Computed values

Task: estimate the r²SCAN result for tetragonal La16Pd31PtB32C16 [I-42m, #121].
Answer: ρ 8.04 g/cm³, decomposition energy ΔEd (compound minus competing phases) 28 meV atom⁻¹, cohesion energy 5.96 eV atom⁻¹ and DOS at the Fermi level 0.36 per eV per atom

Task: estimate the r2SCAN+U result for cubic Sr16Co7ScNb8O48 [Fm-3m, #225].
Answer: ρ 5.87 g/cm³ and decomposition energy ΔEd (compound minus competing phases) 7 meV atom⁻¹

Task: estimate the r²SCAN result for orthorhombic GdAu [Cmcm, #63].
Answer: ρ 12.02 g/cm³, decomposition energy ΔEd (compound minus competing phases) -80 meV atom⁻¹, cohesion energy 4.61 eV atom⁻¹ and DOS at the Fermi level 0.62 per eV per atom

Task: estimate the r2SCAN+rVV10 result for trigonal AgScTe2 [P-3m1, #164].
Answer: ρ 6.48 g/cm³, decomposition energy ΔEd (compound minus competing phases) 4 meV atom⁻¹ and cohesion energy 4.00 eV atom⁻¹

Q: What does r²SCAN give for cubic Zr4Re2N [Fd-3m, #227]?
A: The ρ is 10.42 g/cm³, the decomposition energy ΔEd (compound minus competing phases) is 68 meV atom⁻¹, the cohesion energy is 6.82 eV atom⁻¹ and the DOS at the Fermi level is 0.62 per eV per atom.

Task: estimate the GGA-PBEsol result for hexagonal Hf2GeN [P63/mmc, #194].
Answer: ρ 12.37 g/cm³, decomposition energy ΔEd (compound minus competing phases) 77 meV atom⁻¹ and DOS at the Fermi level 0.35 per eV per atom

Q: What does r2SCAN+U give for cubic Ni2SnO4 [Fd-3m, #227]?
A: The ρ is 6.38 g/cm³ and the decomposition energy ΔEd (compound minus competing phases) is 65 meV atom⁻¹.

Task: estimate the r2SCAN+rVV10 result for CsDyZnTe3 [Cmcm].
Answer: ρ 5.81 g/cm³ and decomposition energy ΔEd (compound minus competing phases) -22 meV atom⁻¹
Experiment gives CsDyZnTe3 (Cmcm) a density of 5.803 g/cm³ (orthorhombic, 153 K, calculated from X-ray cell).

Q: What does r2SCAN+rVV10 give for tetragonal BaCuIn3 [I4mm, #107]?
A: The ρ is 6.99 g/cm³, the cohesion energy is 3.28 eV atom⁻¹ and the DOS at the Fermi level is 0.392 per eV per atom.

Q: What does r²SCAN give for Tb3WO6(BO3) [P63]?
A: The ρ is 8.11 g/cm³ and the decomposition energy ΔEd (compound minus competing phases) is 3 meV atom⁻¹.

Q: What does r²SCAN give for orthorhombic Th3B2N3 [Cmmm, #65]?
A: The ρ is 10.88 g/cm³, the decomposition energy ΔEd (compound minus competing phases) is 21 meV atom⁻¹, the cohesion energy is 6.97 eV atom⁻¹ and the DOS at the Fermi level is 0.32 per eV per atom.

Task: estimate the r2SCAN+rVV10 result for tetragonal EuNi4As2 [P42/mnm, #136].
Answer: ρ 9.00 g/cm³, decomposition energy ΔEd (compound minus competing phases) 32 meV atom⁻¹, cohesion energy 4.59 eV atom⁻¹ and DOS at the Fermi level 0.95 per eV per atom

Q: What does r2SCAN+rVV10 give for Rb2SnAs2Se6 [P-3]?
A: The ρ is 4.56 g/cm³, the decomposition energy ΔEd (compound minus competing phases) is -15 meV atom⁻¹ and the cohesion energy is 3.15 eV atom⁻¹.

Q: What does r2SCAN+rVV10 give for orthorhombic FeSi2?
A: The ρ is 5.10 g/cm³, the decomposition energy ΔEd (compound minus competing phases) is -104 meV atom⁻¹ and the cohesion energy is 5.16 eV atom⁻¹.
When FeSi2 (Cmce) is measured, the density is 4.93 g/cm³ (β, 300 K).

Q: What does GGA-PBEsol give for orthorhombic TaNb2W2 [Cmcm, #63]?
A: The ρ is 14.62 g/cm³, the decomposition energy ΔEd (compound minus competing phases) is 18 meV atom⁻¹ and the DOS at the Fermi level is 0.84 per eV per atom.

Task: estimate the r²SCAN result for triclinic Hg7Cd16OsSe16S8 [P1, #1].
Answer: ρ 6.16 g/cm³, decomposition energy ΔEd (compound minus competing phases) 98 meV atom⁻¹, cohesion energy 2.45 eV atom⁻¹ and DOS at the Fermi level 0.05 per eV per atom

Q: What does r²SCAN give for AlB2-type CaGa2?
A: The ρ is 4.35 g/cm³, the decomposition energy ΔEd (compound minus competing phases) is 20 meV atom⁻¹, the cohesion energy is 3.17 eV atom⁻¹ and the DOS at the Fermi level is 0.45 per eV per atom.

Task: estimate the r²SCAN result for Ce3FeC3 [P63/m].
Answer: ρ 6.86 g/cm³, decomposition energy ΔEd (compound minus competing phases) 58 meV atom⁻¹, cohesion energy 5.85 eV atom⁻¹ and DOS at the Fermi level 0.77 per eV per atom

Q: What does HSEsol give for monoclinic Cs7CaPd4I24 [Cm, #8]?
A: The ρ is 5.17 g/cm³ and the decomposition energy ΔEd (compound minus competing phases) is 44 meV atom⁻¹.

Q: What does r²SCAN give for rhombohedral Y15Bi16MoO48 [R3, #146]?
A: The ρ is 7.32 g/cm³, the decomposition energy ΔEd (compound minus competing phases) is 95 meV atom⁻¹ and the cohesion energy is 5.46 eV atom⁻¹.

Q: What does r²SCAN give for cubic Cd2TiO4 [Fd-3m, #227]?
A: The ρ is 6.15 g/cm³, the decomposition energy ΔEd (compound minus competing phases) is 49 meV atom⁻¹ and the cohesion energy is 4.73 eV atom⁻¹.

Q: What does GGA-PBEsol give for tetragonal GaPb2Sb [I-42d, #122]?
A: The ρ is 7.18 g/cm³, the decomposition energy ΔEd (compound minus competing phases) is 257 meV atom⁻¹ and the DOS at the Fermi level is 0.16 per eV per atom.

Task: estimate the r2SCAN+rVV10 result for orthorhombic RbCdBr3 [Pnma, #62].
Answer: ρ 4.73 g/cm³, decomposition energy ΔEd (compound minus competing phases) -24 meV atom⁻¹ and cohesion energy 2.78 eV atom⁻¹
Measurements on it find a density of 4.68 g/cm³ (NH4CdCl3 type).

Task: estimate the r²SCAN result for stannite-type Cu2ZnSiTe4.
Answer: ρ 5.71 g/cm³, decomposition energy ΔEd (compound minus competing phases) 12 meV atom⁻¹ and cohesion energy 3.10 eV atom⁻¹
When it is measured, the density is 5.77 g/cm³ (stannite, 300 K, X-ray).

Q: What does GGA-PBEsol give for tetragonal Zr3P [P42/n, #86]?
A: The ρ is 6.65 g/cm³, the decomposition energy ΔEd (compound minus competing phases) is -65 meV atom⁻¹ and the DOS at the Fermi level is 0.80 per eV per atom.

Q: What does r²SCAN give for AgAu5Si [P4/mmm]?
A: The ρ is 15.14 g/cm³, the decomposition energy ΔEd (compound minus competing phases) is 6 meV atom⁻¹, the cohesion energy is 3.56 eV atom⁻¹ and the DOS at the Fermi level is 0.29 per eV per atom.

Task: estimate the r2SCAN+U result for rhombohedral Li2Cr3TiO8 [R-3m, #166].
Answer: ρ 4.07 g/cm³, decomposition energy ΔEd (compound minus competing phases) 16 meV atom⁻¹ and DOS at the Fermi level 0.31 per eV per atom

Q: What does r²SCAN give for cubic Ti6Pd7Al16 [Fm-3m, #225]?
A: The ρ is 5.42 g/cm³, the decomposition energy ΔEd (compound minus competing phases) is 16 meV atom⁻¹, the cohesion energy is 4.62 eV atom⁻¹ and the DOS at the Fermi level is 0.27 per eV per atom.

Q: What does r2SCAN+rVV10 give for rhombohedral Sc3Te4 [R-3m, #166]?
A: The ρ is 5.37 g/cm³, the decomposition energy ΔEd (compound minus competing phases) is 102 meV atom⁻¹, the cohesion energy is 4.59 eV atom⁻¹ and the DOS at the Fermi level is 0.34 per eV per atom.

Q: What does r²SCAN give for orthorhombic Cs2AlHF4 [Pnma, #62]?
A: The ρ is 4.37 g/cm³, the decomposition energy ΔEd (compound minus competing phases) is 23 meV atom⁻¹ and the cohesion energy is 4.21 eV atom⁻¹.

Task: estimate the r²SCAN result for luzonite-type InGa3P4 [P-43m, #215].
Answer: ρ 4.32 g/cm³, decomposition energy ΔEd (compound minus competing phases) 24 meV atom⁻¹ and cohesion energy 3.52 eV atom⁻¹

Task: estimate the r²SCAN result for monoclinic CuZnGaSe3 [Cm, #8].
Answer: ρ 5.44 g/cm³, decomposition energy ΔEd (compound minus competing phases) 15 meV atom⁻¹ and cohesion energy 3.28 eV atom⁻¹